[r2SCAN+rVV10] P63/mmc Hf(0001) on P63/mmc LaSeF(10-10), fit 2 (remark: this method failed a lab check: work of separation): work of separation = 0.922 J/m²
[r2SCAN+rVV10] Mg(0001) on top of cubic CdS(111)A (remark: this method failed a lab check: work of separation): work of separation = 1.12 J/m²
[r2SCAN with HSE06 band edges] film of AlTa on a-ZrO2 (remark: a learned potential made the glass; doubtful): hole barrier = 4.23 eV
[r2SCAN+rVV10] ZrSi(010) on top of CsH(110) (remark: this method failed a lab check: work of separation): work of separation = 0.638 J/m²
[HSE06 with spin–orbit coupling] Si0.09375Ge0.90625/Zn0.75Mg0.25S0.5Se0.3125Te0.1875 heterojunction on a (110) GaAs substrate: hole barrier from the first layer into the second = 1.61 eV, calculated first layer's gap = 0.745 eV, calculated second layer's gap = 2.48 eV
[r2SCAN+rVV10] NbB2(0001) on top of CaZn2P2(0001) (remark: this method failed a lab check: work of separation): work of separation = 2.75 J/m²
[DFT-PBEsol] bismuth copper oxytelluride in P4/nmm, tetragonal, (1 0 2)-oriented surface: work function = 4.06 eV
[r2SCAN+rVV10] Pt(100) on top of TbAs(100): work of separation = 3.12 J/m², shortest distance across = 2.42 Å, contact potential = 1.87 eV
[r2SCAN+rVV10] Li(111) on top of Ir(111), lattice match 2: work of separation = 3.29 J/m², shortest distance across = 2.55 Å, contact potential = -2.72 eV
[r2SCAN+rVV10 with HSE06 band edges] P63/mmc Ti(10-10) on P4/nmm LaCuOSe(101) (remark: this method failed a lab check: a barrier's change between two metals on one substrate): electron barrier = 0.937 eV, hole barrier = 1.69 eV
[r2SCAN+rVV10 with HSE06 band edges] LaSeF(0001) on top of Cu2CdSiS4(010): valence offset (film less substrate) = -1.11 eV, conduction offset (film less substrate) = -1.02 eV
[HSE06 with spin–orbit coupling] Si0.03125Ge0.96875/Si0.8125Ge0.1875 heterojunction on a (001) Si0.75Ge0.25 substrate: electron barrier from the first layer into the second = -0.386 eV, hole barrier from the first layer into the second = 0.790 eV, calculated first layer's gap = 0.603 eV, calculated second layer's gap = 1.01 eV
[a dielectric-dependent hybrid with spin–orbit coupling] KTaO3/PbZrO3 heterojunction on a (001) NdScO3 substrate: hole barrier from the first layer into the second = -0.948 eV, calculated first layer's gap = 3.72 eV, calculated second layer's gap = 3.32 eV
[r2SCAN+rVV10] Pnma SrTa2O6(001) on P21/c Ba2TiO4(10-1), fit 2: work of separation = 1.51 J/m², shortest distance across = 1.92 Å, interface dipole = 1.14 eV
[r2SCAN+rVV10] TaB2(0001) on top of HfIr3(111): work of separation = 5.85 J/m², shortest distance across = 2.50 Å, contact potential = -0.0312 eV
[r2SCAN+rVV10 with HSE06 band edges] Ca(110) on LaFeO3(100) (remark: this method failed a lab check: a barrier's change between two metals on one substrate): electron barrier = 0.893 eV, hole barrier = 2.77 eV